Within hybrid DFT (HSE06), oxygen-site phosphorus (P_O) in monoclinic HfO2 (O site in a shell of 4 Hf, mean radius 2.20 Å, charge states +3 and +2 with net moments of 0 μB and 1 μB respectively, the +2 state being metastable) (remark: it has rearranged away from the named sites; one charge is never the lowest (negative U); the host also self-traps holes; such energies were too low in their lab check) is found to have a vertical luminescence energy for valence-band hole capture, initial defect charge +2 of 3.31 eV and a vertical absorption energy for exciting a valence band electron to the defect at charge +3 of 5.50 eV.